[LAK] ScAl5N6 [C2/m], (010) facet, film 13.2 angstroms in thickness (remark: doubtful: it includes the strain energy of another functional's geometry): surface energy σ = 3.62 J/m²
[r2SCAN+D3(BJ)] Si3AsP2, free-standing 2D crystal: VBM depth below vacuum = 5.81 eV